According to r2SCAN, the complex formed by Ga at a substitutional site and interstitial H in diamond-cubic Ge (at the measured lattice, charge 0, Cs but nearly C3v symmetry, atom: the defect's H, with 1 Ge and 1 Ga as neighbours) has a Ge–H–Ga bond angle of 177 °.